Q: What does r²SCAN give for lithium cyanamide [I4/mmm]?
A: The high-frequency relative permittivity is 3.03, the lowest optical phonon frequency at Γ is 144 cm^-1 and the highest phonon frequency at Γ with the non-analytical term correction is 2228 cm^-1.

Q: What does r²SCAN give for rutile (titanium dioxide)?
A: The high-frequency relative permittivity is 7.00, the lowest optical phonon frequency at Γ is 75 cm^-1, the highest phonon frequency at Γ with the non-analytical term correction is 811 cm^-1 and the average frequency of the IR-active modes is 85 cm^-1.
As measured, it has an electronic permittivity of 7 (rutile).

Task: estimate the r²SCAN result for As2OsPdSe2 [P21].
Answer: high-frequency relative permittivity 27.35

Task: estimate the r²SCAN result for palladium selenite [P21/m].
Answer: high-frequency relative permittivity 4.82

Task: estimate the PBEsol result for La4O15SrTi4 [P-3c1].
Answer: high-frequency relative permittivity 6.14, lowest optical phonon frequency at Γ 46 cm^-1, highest phonon frequency at Γ with the non-analytical term correction 776 cm^-1 and average frequency of the IR-active modes 122 cm^-1

Q: What does r²SCAN give for F5HfK [P-1]?
A: The high-frequency relative permittivity is 2.10, the lowest optical phonon frequency at Γ is 62 cm^-1 and the highest phonon frequency at Γ with the non-analytical term correction is 613 cm^-1.

Q: What does r²SCAN give for SnTe4ThTl2 [C2/m]?
A: The high-frequency relative permittivity is 12.03.

Q: What does r²SCAN give for beta-lutetium pyrosilicate?
A: The high-frequency relative permittivity is 3.10, the lowest optical phonon frequency at Γ is 91 cm^-1 and the highest phonon frequency at Γ with the non-analytical term correction is 1172 cm^-1.

Q: What does r²SCAN give for CeCs2F6 [P-3m1]?
A: The high-frequency relative permittivity is 2.37, the lowest optical phonon frequency at Γ is 37 cm^-1 and the highest phonon frequency at Γ with the non-analytical term correction is 507 cm^-1.

Q: What does r²SCAN give for SbSeI [Pnma]?
A: The high-frequency relative permittivity is 9.79.

Task: estimate the r²SCAN result for HMgP [C2].
Answer: high-frequency relative permittivity 5.28, lowest optical phonon frequency at Γ 87 cm^-1, highest phonon frequency at Γ with the non-analytical term correction 2389 cm^-1 and average frequency of the IR-active modes 184 cm^-1

Task: estimate the r²SCAN result for LiVO3 [R3c].
Answer: high-frequency relative permittivity 5.45, lowest optical phonon frequency at Γ 184 cm^-1 and highest phonon frequency at Γ with the non-analytical term correction 930 cm^-1

Task: estimate the r²SCAN result for Al2F12GaNa3 [P1].
Answer: high-frequency relative permittivity 1.77, frequency of the lowest-lying optical mode 36 cm^-1 and highest phonon frequency at Γ with the non-analytical term correction 758 cm^-1

Q: What does r²SCAN give for AsMoNaO6 [Pca21]?
A: The high-frequency relative permittivity is 3.31, the lowest optical phonon frequency at Γ is 44 cm^-1, the highest phonon frequency at Γ with the non-analytical term correction is 995 cm^-1 and the average frequency of the IR-active modes is 195 cm^-1.

Q: What does r²SCAN give for BaH6IrNa [F-43m]?
A: The high-frequency relative permittivity is 3.47, the lowest optical phonon frequency at Γ is 102 cm^-1 and the highest phonon frequency at Γ with the non-analytical term correction is 2039 cm^-1.

Q: What does r²SCAN give for spinel Al2MgSe4?
A: The high-frequency relative permittivity is 6.06.

Task: estimate the LDA result for F4K3Tl [Pm-3m].
Answer: high-frequency relative permittivity 2.77, lowest optical phonon frequency at Γ 16 cm^-1, highest phonon frequency at Γ with the non-analytical term correction 315 cm^-1 and spectral width with ε′ < 0 between 30 and 330 cm⁻¹ 177 cm^-1

Task: estimate the r²SCAN result for O-form phosphorus pentoxide.
Answer: high-frequency relative permittivity 2.43, lowest optical phonon frequency at Γ 85 cm^-1, highest phonon frequency at Γ with the non-analytical term correction 1410 cm^-1 and average frequency of the IR-active modes 445 cm^-1

Task: estimate the r²SCAN result for RbSbB6O12 [R-3].
Answer: high-frequency relative permittivity 2.35

Task: estimate the r²SCAN result for BiCsSe3Sn [P3m1].
Answer: high-frequency relative permittivity 11.00

Q: What does r²SCAN give for Na2O20PSi2Sr2Ti4V [C2]?
A: The high-frequency relative permittivity is 4.09, the lowest optical phonon frequency at Γ is 52 cm^-1, the highest phonon frequency at Γ with the non-analytical term correction is 1072 cm^-1 and the average frequency of the IR-active modes is 112 cm^-1.

Q: What does r²SCAN give for O6ReV [P1]?
A: The high-frequency relative permittivity is 5.82, the frequency of the lowest-lying optical mode is 91 cm^-1, the highest phonon frequency at Γ with the non-analytical term correction is 1033 cm^-1, the highest principal index of refraction is 2.71 and the largest principal Born effective charge of V is 8.84 e.

Q: What does HSE06 give for BiKNb2O7 [P1]?
A: The high-frequency relative permittivity is 3.98, the lowest optical phonon frequency at Γ is 54 cm^-1 and the highest phonon frequency at Γ with the non-analytical term correction is 1002 cm^-1.

Q: What does r²SCAN give for AuLiO2 [C2/m]?
A: The high-frequency relative permittivity is 5.49.

Task: estimate the r²SCAN result for LiS2Sc [P3m1].
Answer: high-frequency relative permittivity 5.42, lowest optical phonon frequency at Γ 166 cm^-1, highest phonon frequency at Γ with the non-analytical term correction 489 cm^-1, lowest polar transverse optical phonon frequency ω_TO 166 cm^-1 and birefringence Δn at zero frequency 1.41

Task: estimate the PBEsol result for potassium niobate [Pnma].
Answer: high-frequency relative permittivity 5.68, lowest optical phonon frequency at Γ 99 cm^-1, highest phonon frequency at Γ with the non-analytical term correction 887 cm^-1, spectral width with ε′ < 0 between 30 and 330 cm⁻¹ 131 cm^-1 and lowest polar transverse optical phonon frequency ω_TO 152 cm^-1
In the lab, KNbO3 (Amm2) shows an electronic permittivity of 4.69.

Task: estimate the r²SCAN result for Cl2HfK4Te3 [P21/m].
Answer: high-frequency relative permittivity 4.69

Q: What does r²SCAN give for thorium(IV) nitride [R-3m]?
A: The high-frequency relative permittivity is 8.10.

Task: estimate the r²SCAN result for CsF6GaKLi [P4/nmm].
Answer: high-frequency relative permittivity 2.18, lowest optical phonon frequency at Γ 57 cm^-1, highest phonon frequency at Γ with the non-analytical term correction 571 cm^-1 and average frequency of the IR-active modes 156 cm^-1

Task: estimate the r²SCAN result for Ac2MgSi3O10 [P-1].
Answer: high-frequency relative permittivity 3.34, lowest optical phonon frequency at Γ 61 cm^-1, highest phonon frequency at Γ with the non-analytical term correction 1046 cm^-1 and average frequency of the IR-active modes 129 cm^-1

Task: estimate the r²SCAN result for IKO6Sr2 [R-3].
Answer: high-frequency relative permittivity 3.10

Task: estimate the r²SCAN result for LiNaO2 [P63/mmc].
Answer: high-frequency relative permittivity 2.52, frequency of the lowest-lying optical mode 97 cm^-1, highest phonon frequency at Γ with the non-analytical term correction 877 cm^-1 and polar coupling factor 1/ε(∞) − 1/ε(0) 0.229